First-principles data

Q: What does GGA-PBE give for InN3Sc2 (C2/m, monoclinic) (biaxial ε_∥ = +1.6%, (001) plane)?
A: The lattice constant a is 17.03 Å, the lattice parameter b is 3.292 Å, the c lattice constant is 5.574 Å, the density is 5.581 g/cm³, the avg. NN distance r_NN is 2.247 Å and the shortest center-to-vertex distance in the In coordination polyhedron is 2.295 Å.